Task: estimate the PBEsol on HSE06 geometries result for interstitial Ni in 4H-SiC (space group P63mc) (4H polytype, charge +1, spin 1/2, about Cs symmetry, nucleus: C with 4 Si at 1.88 to 1.89 Å, 4.74 Å from the atom with the most spin, mean of 2 alike).
Answer: isotropic ¹³C hyperfine coupling constant 2.67 MHz, anisotropic ¹³C HFC A_aniso (A∥ = A_iso + 2A_aniso) 3.50 MHz and Voronoi atomic spin population ρ 0.030 electrons